Computed values

1. CdAlSbSe (R3m), holes: HSE06 + SOC Seebeck coefficient α for a doping density of 1e+18/cm³ at 900 K 547 μV/K, Seebeck coefficient α for a doping density of 1e+19/cm³ at 900 K 354 μV/K, Seebeck coefficient α for a doping density of 1e+20/cm³ at 900 K 182 μV/K, Seebeck coefficient α for a doping density of 1e+21/cm³ at 900 K 76 μV/K
2. TiAs2O7 (P21/c), at 600 K: r2SCAN phonon thermal conductivity along the a axis 2.0 W m-1 K-1, lattice contribution to the b-axis thermal conductivity 1.6 W m-1 K-1, LTC along the c-axis 1.6 W m-1 K-1
3. BaCuScTeSe2 (Cmcm): HSE06 + SOC S (undoped, τ ∝ 1/DOS, 600 K) 356 μV/K, S (undoped, τ ∝ 1/DOS, 900 K) 203 μV/K
4. CsAlSiO4 (Pna21): r2SCAN root-mean-square displacement of Cs along one axis at 0 K 0.048 Å, root-mean-square displacement of Al along one axis at 0 K 0.044 Å, root-mean-square displacement of Si along one axis at 0 K 0.042 Å, root-mean-square displacement of O along one axis at 0 K 0.064 Å